When Al substituting for Zn in VNi2Zn (P4/mmm) (1 in 8) is calculated with r²SCAN+SOC, the mean density of states in a window of roughly ±0.4 eV centred on E_F is 0.685 states/eV per atom.
When Mg2AgInSe4 (I-42m) is calculated with DFT (r2SCAN), the cell volume per atom is 27.1 Å3/atom.
We ran DFT (LDA) on the Rb2LiCrI6 (10-10) surface (P-3m1) (13.6 Å thick) and found that its conduction band minimum below the vacuum level is 4.12 eV.
When the (11-20) surface plane of barium hexafluoronickelate(IV) (R-3m) (7.3 Å thick) is calculated with SG4, the E_vac − E_VBM is 8.29 eV.
When LaYSb (P4/nmm) is calculated with DFT (PBEsol), the cell volume per atom is 30.0 Å3/atom.
When the B4PAsSb2 (11-20) surface (R3m) (3.5 Å thick) is calculated with PET-MAD-S 1.6 (machine-learned potential), the γ_surf is 1.00 J m-2.
We ran rev-vdW-DF2 on Ta3WCo8 (P3m1) and found that its mean density of states in a window of roughly ±0.4 eV centred on E_F is 1.459 states/eV per atom.
When Ca4Au2Ge (R-3m) is calculated with r²SCAN+rVV10 (remark: doubtful: it includes the strain energy of another functional's geometry), the formation energy from the elements is -0.69 eV/atom.
When a Ga atom occupying an In lattice site (Ga_In) (site 1 of 6) in AgIn6Au5Sn3 (P1) (1 out of 12) is calculated with mBEEF, the mean density of states in a window of roughly ±0.4 eV centred on E_F is 0.325 states/eV per atom.
When Li7TaO6 (R3) is calculated with optB88-vdW, the theoretical largest energy gap near the Fermi level is 4.457 eV and the theoretical HOMO-LUMO gap is 4.457 eV.
When a C atom occupying an As lattice site (C_As) in In4P2AsSb (I-4) (1 out of 5) is calculated with MS1 (remark: doubtful: it includes the strain energy of another functional's geometry), the substitution energy is 3.63 eV.
We ran DFT (LDA) on WHfS4 (C2/m) and found that its mean density of states in a window of roughly ±0.4 eV centred on E_F is 0.496 states/eV per atom.
We ran DFT (r2SCAN) on a neutral N interstitial defect (N_i) in IrCu2Al3 (P4/mmm) (24-atom supercell, referenced to the pure elements) and found that its formation enthalpy is 0.81 eV.
We ran hybrid DFT (HSE06) on Fr3RbCu3Ag (Fmmm) and found that its ΔE_mix vs. Pmmm Fr3RbAg4 and Pmmm Fr3RbCu4 is 1.421 meV per atom.
We ran hybrid DFT (HSE06) on Ti2TaVO8 (Imm2) and found that its formation energy from the elements is -3.04 eV/atom.
We ran DFT (r2SCAN) on a Co atom occupying a Ni lattice site (Co_Ni) (next to 1 Ti and 7 Zn) in TiNi3Zn2 (P-3m1) (with 4.17% cobalt) and found that its mean density of states in a window of roughly ±0.4 eV centred on E_F is 0.667 states/eV per atom.
We ran r²SCAN+D3(BJ)-ATM+SOC on the Hf5PtZn4 (101) surface (P4/mmm) (9.7 Å thick) and found that its mean density of states in a window of roughly ±0.2 eV centred on E_F is 0.740 states/eV per atom.
When a neutral Zr-on-Y antisite (Zr_Y) (6-fold site) in Y3Zr2N4 (P-3m1) (supercell size: 36 atoms) is calculated with DFT (r2SCAN), the mean density of states in a window of roughly ±0.4 eV centred on E_F is 0.373 states/eV per atom.
When CeCuAl (P-62m) is calculated with hybrid DFT (HSE06), the mean density of states in a window of roughly ±0.2 eV centred on E_F is 0.452 states/eV per atom, the electron spin polarization in an energy window around E_F is 5.52 % and the maximum site-projected spin moment is 0.997 Bohr magnetons.
We ran DFT (PBEsol) on the (110) surface of PtAg3Zn4 (P4/mmm) (4.1 Å film) and found that its γ_surf is 1.20 J m-2.
We ran optB88-vdW on the (111) surface of SrTl3 (Pm-3m) (8.4 Å film) and found that its mean density of states in a window of roughly ±0.2 eV centred on E_F is 0.812 states/eV per atom.
When TlHgInBr5Cl (P1) is calculated with SevenNet-l3i5 (machine-learned potential) (remark: doubtful: the cell and its end members may not have kept one structure), the ΔE_mix vs. P312 TlHgInCl6 and P312 TlHgInBr6 is -4.790 meV per atom.
When the Cs2NiCl5 (100) surface (I4mm) (18.0 Å thick) is calculated with DFT (r2SCAN), the E_vac − E_VBM is 6.70 eV.
We ran r²SCAN+SOC on niobium monosulfide (P3m1) and found that its mean density of states in a window of roughly ±0.4 eV centred on E_F is 0.575 states/eV per atom.
When CaPt2AlGe (P4/nmm) is calculated with DFT (r2SCAN), the mean density of states in a window of roughly ±0.4 eV centred on E_F is 0.513 states/eV per atom.
When Ru substituting for Ti in rhombohedral BaTiO3 (R3m) (1 in 9) is calculated with r²SCAN+D3(BJ)-ATM, the substitution energy is 7.08 eV.
When Cu substituting for Zn (site 2 of 3) in Ba2Zn4In3Sn (C222) (1 in 12) is calculated with DFT (r2SCAN) (remark: doubtful), the substitution energy is 0.48 eV.
When Cr12Ga2Sn (I4/m) is calculated with DFT (PBEsol), the cell volume per atom is 12.0 Å3/atom.
We ran DSH on an Ag atom occupying a Zr lattice site (Ag_Zr) in t-zirconium dioxide (1 out of 8) and found that its theoretical largest energy gap near the Fermi level is 3.194 eV, its theoretical HOMO-LUMO gap is 2.306 eV, its total spin magnetic moment of the cell is 1 Bohr magnetons and its maximum site-projected spin moment is 0.338 Bohr magnetons. Measurements on undoped ZrO2 (tetragonal, P42/nmc) find a band gap of 5.8 eV.
When a neutral Yb-on-Bi antisite in Yb4Bi3 (I-43d) (28-atom cell, Yb-rich) is calculated with MACE-MPA-0 (machine-learned potential), the formation enthalpy is 0.09 eV.
When a neutral Hf-on-Ti antisite (Hf_Ti) in Hf2TiN2O3 (Amm2) (48-atom supercell, referenced to the pure elements) is calculated with hybrid DFT (HSE06) (remark: doubtful: two programs disagree under PBEsol), the formation enthalpy is -1.03 eV.
We ran r²SCAN+rVV10 on Au substituting for Co (next to 4 Co, 4 Pd and 4 Pt) in Co5Pt3Pd2 (P4/mmm) (10% Au) and found that its total spin magnetic moment of the cell is 22.18 Bohr magnetons.